dissociative electron ionisation of an isolated In(NH2)3 molecule into In(NH2)2⁺, neutral NH2 and 2 outgoing electrons was studied in B2GP-PLYP-D3(BJ)//ωB97X-D3(BJ) (remark: not checked against measurements), where its 0 K thermochemical threshold energy equals 9.66 eV.

Within rev-vdW-DF2, Al/Rh-terminated RhAl(110) with adsorbed CH2CHCH is found to have a d_min(C–Rh), adsorbate C to surface Rh of 2.10 angstrom, a d_min(C–Al), adsorbate C to surface Al of 2.19 angstrom, a max. C-H bond length (adsorbate) of 1.11 angstrom and a largest C-C bond length inside the adsorbate of 1.47 angstrom.

the Al atom at the [1-210]-axis symmetric tilt grain boundary on the (10-12) plane of hcp Ru (A = 0.69 nm² per solute) was studied in GGA-PBEsol (remark: the same calculation in r2SCAN missed its lab check), where its E_seg,min (from a bulk Ru substitutional site, negative if bound) equals -0.61 eV.

The reaction PCl3(g) → PCl2* + Cl* (dissociative adsorption) at two bonded surface atoms (bare Si and bare Si) on Si(110) surface with all other surface sites capped by H (surface cell area 1.25 nm²) was studied in HSE06-D3(BJ)//r2SCAN+rVV10 (remark: not checked against measurements), where its adsorption energy prior to reaction, negative for binding equals -0.84 eV and its E(product) − E(separated reactants) equals -3.25 eV.